First-principles data

Calculations on ZnMnF4 in C2/c with r2SCAN+U yield a bulk modulus of 68 GPa.
Calculations on La2Mn3CuGe4 in P-4m2 with r²SCAN yield a bulk modulus of 84 GPa.
With r²SCAN, we obtain for MoRh3V2 in P4/mmm a bulk modulus of 266 GPa.
Calculations on AuScYZn in F-43m with r²SCAN yield a bulk modulus of 88 GPa.
Calculations on InK2Na3O4 in Pnnm with r²SCAN yield a bulk modulus of 49 GPa.
With r²SCAN, we obtain for BiCTi6 in R-3m a bulk modulus of 128 GPa.
With r²SCAN, we obtain for PtRh4Y5 in P4/mmm a bulk modulus of 118 GPa.
Calculations on RhPt2Zn6 in C2/m with r²SCAN yield a bulk modulus of 147 GPa.
Calculations on C20H24Cd2Cl4N2O4 in P-1 with r2SCAN+rVV10 yield a bulk modulus of 12 GPa.
Calculations on AuMg4PdRh2 in R-3m with r²SCAN yield a bulk modulus of 117 GPa.
Calculations on Aurivillius-phase Bi2O9W2 in Pbcn with r²SCAN yield a bulk modulus of 68 GPa.
With r²SCAN, we obtain for Al5PdRhSr in Imm2 a bulk modulus of 80 GPa.
Calculations on CuMg15 in P-6m2 with r²SCAN yield a bulk modulus of 42 GPa.
With r²SCAN, we obtain for MgZr5 in P4/mmm a bulk modulus of 74 GPa.
With r²SCAN, we obtain for Sc5IrAu2 in Pbam a bulk modulus of 93 GPa.
Calculations on PdAu2Sn2Sb2 in C2/m with r²SCAN yield a bulk modulus of 85 GPa.